{"formula": "triclinic Mg2Hg3Zn2Te7", "sg": "P1", "case": "substitutional gallium impurity at the zinc site (Ga_Zn) (site 1 of 2), 1 in 4", "xc": "hybrid DFT (HSE06)", "remark": "doubtful: it includes the strain energy of another functional's geometry", "substitutional energy [eV]": 1.18}
{"formula": "rhombohedral W2Co3Ni3(10-10) slab", "sg": "R32", "case": "5.8 Å film", "xc": "hybrid DFT (HSE06)", "magnetic moment [Bohr magnetons per atom]": 0.81}
{"formula": "rhombohedral Ba2Pt(11-20) slab", "sg": "R-3m", "case": "11.3 Å film", "xc": "DFT (r2SCAN)", "mean density of states in a window of roughly ±0.2 eV centred on EF [states/eV per atom]": 0.630}
{"formula": "tetragonal AgBF5", "sg": "P4/n", "xc": "PBEsol+SOC", "mean density of states in a window of roughly ±0.4 eV centred on EF [states/eV per atom]": 0.189}